DFT (r2SCAN) run on PrNi2P2(103) (space group I4/mmm, No. 139), spin-paired calculation finished: work function = 3.69 eV
DFT (r2SCAN) run on Sc2Co2Al(013) (space group Immm, No. 71) finished: work function = 3.60 eV
DFT (r2SCAN) run on Sc4Bi3(110) (space group I-43d, No. 220) finished: work function = 3.33 eV
r2SCAN+rVV10 run on A15 V3Ir(111) finished: work function = 4.14 eV
r2SCAN+rVV10 run on MnP-type platinum monogermanide(001) (space group Pnma, No. 62) finished: work function = 4.82 eV
r2SCAN+rVV10 run on La3CuSn2(013) (space group Pnma, No. 62) finished: work function = 3.34 eV
r2SCAN+rVV10 run on Th3Pd4 (space group R-3), (4-3-11) surface finished: work function = 3.46 eV
DFT (r2SCAN) run on Ti2Zn2In (space group Cmmm), (111) surface finished: work function = 4.20 eV